Calculated properties

first transition state in the aqueous cleavage of the Si-O bond of Si(OH)-O at a corner of the prism Si6O9, on the edge between its two triangles, whose other corners bear H (a cluster model of SiO2) by acid hydrolysis with H3O⁺, 3 further explicit waters, etchant at 1 mol/L, associative path; at this point: Si-O forms
functional: B3LYP-D4/C-PCM
Si–O distance to the leaving group: 1.641 Å
imag. freq. (abs. value): 104 1/cm
silicon–oxygen separation along the forming bond: 2.401 Å
forming bond–leaving group bond angle: 81 degrees

[Ru(OH)(H2O)5]+ (solvent: water), octahedral, singlet
functional: B3LYP-D4/C-PCM with no outer waters
O–H distance for the bond involving the most positive hydrogen atom: 0.971 Å
ZPVE: 361.0 kJ mol⁻¹
CN of Ru: 6

Cu2O(100) with a bridging OH density of 5.6 nm⁻², as a model of the native oxide on Cu, bis(ethylcyclopentadienyl)ruthenium adsorbed on a full inhibitor layer of (dimethylamino)trimethylsilane (bound by SiMe3(NMe2) + H* → SiC3H9* + C2H7N; 2.8 per nm²), less one molecule per cell,, 1.43 nm² cell, gas at 10 Pa
functional: transition-state theory on optB88-vdW//r2SCAN+rVV10
remark: not checked against measurements; with estimated vibrations
log₁₀ of the equilibrium fractional surface coverage of the undissociated molecule at 250 °C, reactions excluded: -4.9

amorphous InGaZnO_x (In/Ga/Zn molar ratio 2/2/1), O atom (bonded to 1 In, 2 Ga and 1 Zn; 3.46 Å from the defect) at interstitial H (charge -1; as a hydroxyl; nearest metals Ga at 2.7 Å, Zn at 2.7 Å, In at 2.9 Å, In at 2.9 Å and In at 3.1 Å)
functional: HSE06 on r2SCAN geometries
remark: such values missed their lab check; a learned potential made the glass; metals trap two of the electrons, and in HSE06 such forms are almost never as stable as charge +1
oxygen-17 quadrupolar coupling C_Q: 4.86 MHz